DFT results

LDA run on La4Se3SCl4 [#6] (remark: doubtful: it includes the strain energy of another functional's geometry) finished: ΔEf = -2.36 eV per atom